{"compound": "SiO2", "space_group": "P21", "system": "point defect V_Si (q = 0) (site 1 of 2), 36-atom cell", "method": "TPSS", "net spin moment of the cell [μB]": 4, "largest spin moment on one atom [μB]": 0.770}
{"compound": "ZrTiSi4", "space_group": "Amm2", "system": "(010) surface, 7.2 Å film", "method": "DFT (PBEsol)", "density of states within about 0.2 eV of the Fermi level [states/eV per atom]": 0.679}